First-principles data

Compound & Symmetry & Case & experiment & Functional & Remark & Result \\
\hline
Al2NP & P3m1 & - & - & DFT-LDA & - & enthalpy of formation -0.81 eV/atom \\
orthorhombic Ru2CoAl3 (1 0 0) surface & No. 65 & 4.1 Å film & - & r2SCAN meta-GGA & - & theoretical energy band gap 0.00 eV \\
C54 TiSi2 & Fddd & (010) surface, 4.1 Å film & - & DFT-LDA & - & electronic density of states near the Fermi level (within about 0.2 eV) 0.748 states/eV per atom \\
α-cristobalite GeO2 & - & - & a = 4.99, c = 7.06 Å (α-cristobalite type) & DFT (PBE) & - & unit cell dimension a 5.080 Å; c-axis lattice parameter 7.314 Å \\
rhombohedral TaCu (11-20) surface & No. 166 & 9.7 Å film & - & RPBE & - & WF 3.58 eV \\
AuCuSb2 & P-3m1 & (10-10) surface, 3.7 Å film & - & DFT (PBEsol) & doubtful & electronic density of states near the Fermi level (within about 0.2 eV) 0.226 states/eV per atom \\
trigonal NbSi3C4 & No. 156 & - & - & PW91 & - & electronic density of states near the Fermi level (within about 0.4 eV) 0.252 states/eV per atom \\
TiAlO3 & R3c & - & - & MACE-MPA-0 (machine-learned potential) & - & min. optical phonon freq. at Γ (imag. as negative) 207.6 cm^-1 \\
rhombohedral Zn4TeSe3 & No. 160 & neutral Zn-on-Se antisite defect (Zn(Se)) (site 3 of 3), 32-atom cell, from the pure elements & - & DFT (PBEsol) & doubtful & energy of formation 3.77 eV \\
tetragonal MgCd4Se5 (1 0 0) surface & No. 119 & 4.3 Å film & - & DFT (PBEsol) & - & theoretical Eg (direct) 1.985 eV \\
In4SeS3 & R3m & - & - & r2SCAN+rVV10 & - & hole effective mass (harmonic mean over directions) 0.293 m_e \\
LiSbSe2 & P4/nmm & sheet, 2 layers & - & PBE+D3(BJ) & - & mean NN distance 2.674 Å; thickness excluding van der Waals radii 20.23 Å; average interlayer distance d 11.62 Å \\
orthorhombic Zn4SeTe3 & No. 38 & neutral Te vacancy (V(Te)) (site 2 of 2), 32-atom cell, from the pure elements & - & r2SCAN meta-GGA & - & energy of formation 3.32 eV \\
TaNb2N3 & Amm2 & S substituting for N (next to 2 Nb and 4 Ta), 16.7% S & - & MS2 & - & electronic density of states near the Fermi level (within about 0.4 eV) 0.188 states/eV per atom \\
trigonal InAlN2 & No. 156 & neutral Al vacancy (V(Al)), 36-atom cell, from the pure elements & - & DFT-LDA & doubtful: it includes the strain energy of another functional's geometry & energy of formation 8.97 eV \\
orthorhombic In3P2As (0 1 0) surface & No. 44 & 18.9 Å film & - & DFT (PBEsol) & - & surface energy σ 0.69 J m⁻² \\
CrTiN2 & R-3m & W substituting for Ti, 1 in 7 & - & r2SCAN meta-GGA & - & electronic density of states near the Fermi level (within about 0.4 eV) 0.327 states/eV per atom; degree of spin polarisation around EF -29.87 %; net spin magnetic moment per cell 12.84 μ_B; largest local spin magnetic moment μ_spin 2.215 μ_B \\
rock-salt ZnO & Fm-3m & (110) surface, 7.7 Å film & ZnO (P63mc): work function = 4.3 eV (approximate, electron transport layer) & PBE+D3 & - & WF 5.04 eV \\
trigonal Sr2CaO3 & No. 164 & neutral Ca vacancy (V(Ca)), under -2.4% of biaxial strain in the (0001) plane ({111} on the underlying cubic axes), 24-atom cell, from the pure elements & - & DFT (PBE) & - & energy of formation 8.12 eV \\
tetragonal GeAs & No. 123 & - & - & r2SCAN meta-GGA & doubtful: it includes the strain energy of another functional's geometry & mixing enthalpy (reference states: Ge and As, both in space group Pm-3m) -64.89 meV atom⁻¹ \\
tetragonal NbNiAl2 & No. 119 & Nb-site Ta (Ta(Nb)), 11.1% Ta & - & r2SCAN meta-GGA & - & electronic density of states near the Fermi level (within about 0.4 eV) 0.772 states/eV per atom \\
monoclinic HfZr2TiS4O4 & No. 5 & - & - & WC & doubtful: the cell and its end members may not have kept one structure & energy of mixing ΔE_mix (reference states: HfZr2TiO8 and HfZr2TiS8, both in space group C222) 194.3 meV atom⁻¹ \\
Ga2AlAsSb2 & Imm2 & (100) surface, 8.5 Å film & - & DFT (PBEsol) & - & theoretical Eg (direct) 0.509 eV \\
tetragonal CaNi2P2 (1 0 0) surface & No. 139 & 7.7 Å film & - & DFT (PBEsol) & - & mean NN distance 2.329 Å; film thickness (nucleus to nucleus) 5.984 Å; min. internuclear distance 2.166 Å \\